Calculated properties

DFT-r2SCAN gives tetragonal ZnBeSe2 (#122) a formation energy of -0.88 eV per atom.
DFT-r2SCAN gives monoclinic Si6C6H7 (#8) a formation energy of -0.20 eV per atom.
HSEsol predicts that orthorhombic BaLuHO2 (#74) has a formation energy of -2.57 eV per atom.
r2SCAN+rVV10 gives rhombohedral Cd7Te6S (#160) a formation energy of -0.53 eV per atom.